Computed values

Within harmonic transition-state theory on optB88-vdW//rev-vdW-DF2, cleavage of adsorbed OH into coadsorbed H and O on an Ir(111) surface with a preexisting O coverage of 5.8 nm⁻² (A = 1.03 nm²) (remark: the same calculation in rev-vdW-DF2 missed its lab check on clean surfaces' barriers; the barrier may be too high, as the path starts above the reactants' lowest state) is found to have a log10 of the rate constant of the forward reaction in s⁻¹ at 200 °C of -1.8, a log10 of the rate constant of the forward reaction in s⁻¹ at 300 °C of 0.7, a log10 of the rate constant of the forward reaction in s⁻¹ at 400 °C of 2.5 and a log10 of the site-normalized backward rate constant in s⁻¹ at unit coverages, 300 °C of 2.8.
Mo(CH₂CHCH₂)₄* → Mo(CH₂CHCH₂)₃* + CH₂CHCH₂* on Mo(110) was studied in harmonic transition-state theory on rev-vdW-DF2 (remark: this method missed its lab check on barriers), where its log10 of the rate constant of the forward reaction in s⁻¹ at 200 °C equals 5.3, its log10 of the rate constant of the forward reaction in s⁻¹ at 300 °C equals 6.6, its log10 of the rate constant of the forward reaction in s⁻¹ at 400 °C equals 7.6, its log10 of the site-normalized backward rate constant in s⁻¹ at unit coverages, 300 °C equals -32.1 and its log10 of the reactive sticking coefficient at 300 °C equals 0.0.
formation of cyclo[C(CH₂CH₃)CH₂CH₂CH₂CHCH]* and H* from cyclo[C(CH₂CH₃)CH₂CH₂CH₂CH₂CH]* on the Ru(101̄5) facet was studied in harmonic transition-state theory on optB88-vdW//rev-vdW-DF2 (remark: the same calculation in rev-vdW-DF2 missed its lab check on barriers), where its log10 of the rate constant of the forward reaction in s⁻¹ at 200 °C equals 13.0, its log10 of the rate constant of the forward reaction in s⁻¹ at 300 °C equals 13.1, its log10 of the rate constant of the forward reaction in s⁻¹ at 400 °C equals 13.1, its log10 of the site-normalized backward rate constant in s⁻¹ at unit coverages, 300 °C equals 6.4 and its log10 of the reactive sticking coefficient at 300 °C equals 0.0.
Within harmonic transition-state theory on r²SCAN+rVV10//rev-vdW-DF2, detachment of the CCHCHCHCH ring from Rh(cyclo[CCHCHCHCH])* on Rh(211), with both the ring and Rh remaining adsorbed (remark: the same calculation in rev-vdW-DF2 missed its lab check on barriers; the slab's lower magnetic state isn't used) is found to have a log10 of the rate constant of the forward reaction in s⁻¹ at 200 °C of 2.6, a log10 of the rate constant of the forward reaction in s⁻¹ at 300 °C of 4.4, a log10 of the rate constant of the forward reaction in s⁻¹ at 400 °C of 5.7 and a log10 of the site-normalized backward rate constant in s⁻¹ at unit coverages, 300 °C of 3.7.
the reaction Al(CH3)2F* → Al(CH3)F* + CH3* on Al/Ni-terminated NiAl(110) was studied in harmonic transition-state theory on r²SCAN+rVV10//rev-vdW-DF2 (remark: the same calculation in rev-vdW-DF2 missed its lab check on barriers), where its log10 of the rate constant of the forward reaction in s⁻¹ at 200 °C equals 10.1, its log10 of the rate constant of the forward reaction in s⁻¹ at 300 °C equals 10.5, its log10 of the rate constant of the forward reaction in s⁻¹ at 400 °C equals 10.8, its log10 of the site-normalized backward rate constant in s⁻¹ at unit coverages, 300 °C equals 9.5 and its log10 of the reactive sticking coefficient at 300 °C equals 0.0.